Computed values

Calculations on O vacancy with added N near the amorphous ZrO2/amorphous Al2O3 interface (a-Al2O3 side of interface 1, d = 0.1 Å) with DFT (r2SCAN) (remark: one site in one model; not checked against measurements) yield a detachment energy of nitrogen as a free atom, with the charge state staying at +1 of 4.80 eV, a detachment energy of nitrogen as a free atom, with the charge state staying at 0 of 6.43 eV and an energy required to remove the N atom to a free atom, with the Fermi level at the CBM of amorphous ZrO2 of 8.82 eV. With HISS, we obtain for a near-interface V_O–N complex for HfO2/SiO2 on Si(001) (0.1 Å deep in a-SiO2 from interface 1 (top (001) surface of Si)) (remark: one site in one model; not checked against measurements) a detachment energy of nitrogen as a free atom, with the charge state staying at 0 of 4.96 eV, a detachment energy of nitrogen as a free atom, with the charge state staying at -1 of 7.90 eV, an E_bind (isolated N atom reference, EF = E_VBM(Si), > 0 if bound) of 5.48 eV, an energy gained on binding a free nitrogen atom when the Fermi level lies at silicon mid-gap of 5.11 eV and a BE relative to gas-phase atomic N (EC − EF = 0 in Si, positive = favorable binding) of 5.82 eV. Calculations on O vacancy with added N near the amorphous HfO2/amorphous InGa3Zn2O8 interface (a-HfO2 side of interface 1, d = 2.0 Å) with DFT (r2SCAN) (remark: one site in one model; includes a wider rearrangement of the stack; a lower state of another sort isn't counted; a lower structure may be missing; the defect moves or rebonds away from this site; not checked against measurements) yield a N binding energy with EF at the valence band edge of a-InGa3Zn2O8 (free-atom reference, positive = bound) of 6.93 eV, a dissociation energy for release of a free N atom, EF at midgap of a-InGa3Zn2O8 of 4.37 eV and an energy required to remove the N atom to a free atom, with the Fermi level at the CBM of amorphous InGa3Zn2O8 of 2.43 eV. Calculations on O vacancy with added N near the amorphous HfO2/amorphous Al2O3 interface (a-Al2O3 side of interface 1, d = 0.1 Å) with DFT (r2SCAN) (remark: one site in one model; the defect moves or rebonds away from this site; a lower structure may be missing; an unsure charge correction; its depth differs with its charge; not checked against measurements) yield a N binding energy with EF at the valence band edge of a-HfO2 (free-atom reference, positive = bound) of 2.82 eV.